First-principles data

Calculations on Cd vacancy in MgCd4S5 in R3m (site 3a at 0 0 0.8, in the growth that favours it most) with r²SCAN+rVV10 with HSE06 band edges (remark: further charges may be stable) yield a formation energy with Fermi level at valence band top (charge +4) of 1.56 eV, a formation energy with Fermi level at valence band top (charge +3) of 1.50 eV, a formation energy with Fermi level at valence band top (charge +2) of 1.39 eV, a formation energy with Fermi level at valence band top (charge 0) of 2.60 eV, a formation energy with Fermi level at valence band top (charge -1) of 3.29 eV and a formation energy with Fermi level at valence band top (charge -2) of 4.56 eV.